Crystal & Space group & Case & Method & Remark & Result \\
\hline
bare monoclinic HfO2(-111) & - & N atom (in C2H6N; bonded to 2 C, and to Hf of the surface) of the adsorbed product of the step Zr(NMe2)4 → Zr(NMe2)3* + NMe2*, coverage 0.76 per nm² & r²SCAN+rVV10 & the product may have lower forms & nitrogen–carbon bond length 1.45 Å; length of the N-Hf bond to the substrate 2.08 Å; perpendicular height above the outermost heavy atom of the adsorbate-free substrate 1.3 Å \\
amorphous InGaZnO$_4$ with 6.9 OH groups/nm² & - & N atom (in C12H33HfN4; bonded to 2 C and Hf, and to Ga of the surface) of reacted Hf(NEtMe)4 (turned into C12H33HfN4 (with H from the slab, on Ga and O)), adsorbed at an areal density of 0.43/nm² & r²SCAN+rVV10 & one small patch, and a learned potential made the glass; the surface is metastable, as it has a lower form; other products may be lower & nitrogen–carbon bond length 1.49 Å; nitrogen–hafnium bond length 2.42 Å; length of the N-Ga bond to the substrate 1.97 Å; perpendicular height above the outermost heavy atom of the adsorbate-free substrate 0.9 Å \\
NH$_2$/NH-terminated β-Si$_3$N$_4$(0001) with 6.0 NH$_2$ nm⁻² and 6.0 NH nm⁻² & - & N atom (in a molecule with no bond to the surface; bonded to 2 C and Ta; one of 3 alike) of intact adsorbed Ta(NtBu)(NEt2)3, adsorbed at an areal density of 0.67/nm² & r²SCAN+rVV10 & - & nitrogen–carbon bond length 1.46 Å; nitrogen–tantalum bond length 2.00 Å; perpendicular height above the outermost heavy atom of the adsorbate-free substrate 3.3 Å \\
pristine Cu(111) & - & N atom (bonded to 2 C and Sb, and to Cu of the surface; one of 2 alike) of intact adsorbed Sb(NMe2)3, adsorbed at an areal density of 1.14/nm² & r²SCAN+rVV10 & - & nitrogen–carbon bond length 1.46 Å; nitrogen–antimony bond length 2.36 Å; length of the N-Cu bond to the substrate 2.02 Å; perpendicular height above the outermost heavy atom of the adsorbate-free substrate 2.2 Å \\
4H-SiC & #186 & pair made of the nitrogen interstitial and a sulfur-for-carbon substitution, 4H host, C1-symmetric defect of net charge +1 & HSE06 at r²SCAN's lattice & - & nitrogen–carbon bond distance in the defect center 1.421 Å \\
cubic diamond (C) & - & nitrogen interstitial, C2v-symmetric defect, net charge 0 & DFT (r2SCAN) & - & minimum N-C bond distance at the defect site 1.268 Å; net μ$_{spin}$ 1 μB \\
pristine Al(111) & - & N atom (in C6H18N3Sn; bonded to 2 C and Sn) of reacted Sn(NMe2)4 (split into C6H18N3Sn (on Al) and C2H6N (on Al)), adsorbed at an areal density of 0.91/nm² & r²SCAN+rVV10 & other products may be lower & nitrogen–carbon bond length 1.44 Å; nitrogen–tin bond length 2.06 Å; perpendicular height above the outermost heavy atom of the adsorbate-free substrate 4.4 Å \\
dried amorphous SiO$_2$ surface with strained, exposed Si and a free OH density of 1.4 nm⁻² & - & N atom (bonded to 2 C and Zr; one of 3 alike) of intact adsorbed Zr(NEtMe)4, adsorbed at an areal density of 0.69/nm² & r²SCAN+rVV10 & one small patch, and a learned potential made the glass; the surface is metastable, as it has a lower form; at best metastable, as a reacted form is lower & nitrogen–carbon bond length 1.45 Å; nitrogen–zirconium bond length 2.06 Å; perpendicular height above the outermost heavy atom of the adsorbate-free substrate 2.0 Å \\